Calculated properties

Crystal	Case	Theory	Remark	Result
unsupported 6-cation-layer (001) slab cleaved from ferroelectric o-Hf0.5Zr0.5O2 (Pca21)	polar c axis, alternating Hf and Zr planes, 1 O per 26 Å² cell on each surface replaced by 2 F apiece, surfaces labeled by the as-cut polarization	r2SCAN+rVV10	not checked against measurements; the film left that phase as it relaxed, and what it became depends on the search	average cation Bader charge in cation layer 1 (counted from the positive polar surface) 2.68 e; average cation Bader charge in cation layer 2 (counted from the positive polar surface) 2.66 e; average cation Bader charge in cation layer 3 (counted from the positive polar surface) 2.66 e; average cation Bader charge in cation layer 4 (counted from the positive polar surface) 2.66 e; average cation Bader charge in cation layer 5 (counted from the positive polar surface) 2.66 e; average cation Bader charge in cation layer 6 (counted from the positive polar surface) 2.68 e
hydroxylated α-Al2O3(0001), with 15.3 bridging OH per nm²	reaction O-SiMe3* + Al2Me6 → O-Al2Me5* + SiMe4 (inhibitor's displacement; following O-H* + SiMe3(NMe2) → O-SiMe3* + HNMe2; the grafted Si is bonded to one O of the surface), 1.37 nm² cell	RPBE//r2SCAN+rVV10	not checked against measurements; other bonds change too	reaction energy ΔE, separated reactants → separated products -0.70 eV; E(adsorbed products) − E(separated reactants), before desorption -0.44 eV; energy of desorption of the gaseous product -0.26 eV
cyclo[C(CCH2)CHCHCHCH]* on Al/Ir-terminated IrAl(110)	-	optB88-vdW//rev-vdW-DF2	the same calculation in rev-vdW-DF2 missed its lab check on binding energies	adsorption free energy in the harmonic approximation at 200 °C and 10 Pa -1.18 eV; adsorption free energy in the harmonic approximation at 300 °C and 10 Pa -0.86 eV; adsorption free energy in the harmonic approximation at 400 °C and 10 Pa -0.54 eV
PH3 adsorbed on Al/Co-terminated CoAl(110)	-	optB88-vdW//rev-vdW-DF2	the same calculation in rev-vdW-DF2 missed its lab check on binding energies	adsorption free energy in the harmonic approximation at 200 °C and 10 Pa -0.44 eV; adsorption free energy in the harmonic approximation at 300 °C and 10 Pa -0.22 eV; adsorption free energy in the harmonic approximation at 400 °C and 10 Pa 0.01 eV
[YCl(H2O)7]²⁺(aq) ⇌ [YCl(OH)(H2O)6]⁺(aq) + H⁺(aq)	-	LC-ωPBE-D3(BJ)/SMD//B3LYP-D4 with no outer waters and a literature proton hydration energy	the same calculation in ωB97M-V/SMD missed its lab check; the method's mean absolute error on like measurements is 4.1 log units	−log Ka at 25 °C 10.3
gaseous Sn(NCO)3	name: tris(isocyanato)tin	ωB97M-V//ωB97X-D3(BJ)	not checked against measurements	adiabatic electron affinity (AEA) 4.38 eV
bilayer of α-In2Se3-type Ga2S3 (fourfold side up) on α-In2Se3-type Ga2S3 (fourfold side down) in AbBcA AbCcA stacking	stacking listed bottom to top, anions in uppercase	rev-vdW-DF2	not checked against measurements; sensitive to the choice of valence shells	energy relative to AbBcA BcAaB stacking 76.36 meV per unit cell; interlayer distance between facing atomic planes 3.724 Å
amorphous In-Ga oxide (In:Ga = 1:5)	O atom (bonded to 3 Ga; 2.67 Å from the defect) at an O vacancy holding one H (charge -1; as H on metal; the missing O was bonded to 3 Ga; nearest metals Ga at 2.1 Å, Ga at 2.2 Å, Ga at 2.3 Å, Ga at 3.1 Å and Ga at 3.7 Å)	DFT-r2SCAN	such values missed their lab check; a learned potential made the glass; metals trap two of the electrons, and in HSE06 such forms are almost never as stable as charge +1; includes a lasting rearrangement of the glass	¹⁷O quadrupolar coupling constant C_Q 4.89 MHz; quadrupolar asymmetry 0.46
4H-silicon carbide	Fe atom occupying a Si lattice site, 4H polytype, charge +2, spin 1, on the hexagonal site of Si, about C3v symmetry, nucleus: Si with 4 C at 1.87 to 1.92 Å, 3.11 Å from the atom with the most spin, mean of 9 alike	DFT-HSE06	may be spin-contaminated; the isotropic part lacks core polarization	Fermi-contact hyperfine coupling a for silicon-29 -13.8 MHz; A_dip(²⁹Si) (A∥ = A_iso + 2A_dip) -1.19 MHz
gaseous CF2=CH	name: 2,2-difluorovinyl radical	PBE0-D3(BJ)//ωB97X-D3(BJ)	a ground state's spin is unsure	adiabatic ionization potential 10.10 eV
gaseous RuF(CO)3	name: tricarbonylfluororuthenium	B2GP-PLYP-D3(BJ)//ωB97X-D3(BJ)	not checked against measurements; an electronic state is unsure	VDE of the anion 3.95 eV
a-TiO2 (4.1 OH/nm²)	reaction C4H9S* + H2O → BuSH + OH* at a full inhibitor layer of butanethiol (bound by BuSH + OH* → C4H9S* + H2O; 2.7 per nm²), at a gas pressure of 10 Pa, in a 1.46 nm² simulation cell	transition-state theory on HSE06-D3(BJ)//r2SCAN+rVV10	r2SCAN+rVV10 missed its lab check on layers' densities and losses; one patch of a glass that a learned potential made; the loss may only thin the layer	log10 of the site-normalised net rate (s⁻¹) at 150 °C, parallel reactions not considered 2.7; log10 of the site-normalised net rate (s⁻¹) at 250 °C, parallel reactions not considered 2.5; log10 of the site-normalised net rate (s⁻¹) at 350 °C, parallel reactions not considered 2.3; log10 of the site-normalised net rate (s⁻¹) at 450 °C, parallel reactions not considered 2.1